perovskite phase of CaZrO3, (001) film at +3% biaxial strain, space group Cc, pseudocubic axes a ≤ b
functional: r²SCAN+rVV10
remark: not checked against measurements
mean Zr polar displacement along the a axis: 0.138 Å
mean Zr polar displacement along the b axis: 0.138 Å
c component of the average Zr polar displacement: 0.093 Å
ionic polarization P_ion (nominal charges): 46.8 μC/cm2